First-principles data

## Cu3NbSeS3 (R3m), holes
r²SCAN + spin-orbit coupling results
thermopower at room temperature for a doping level of 1e+18 cm⁻³: 569 μV/K
thermopower at room temperature for a doping level of 1e+19 cm⁻³: 373 μV/K
thermopower at room temperature for a doping level of 1e+20 cm⁻³: 194 μV/K
thermopower at room temperature for a doping level of 1e+21 cm⁻³: 73 μV/K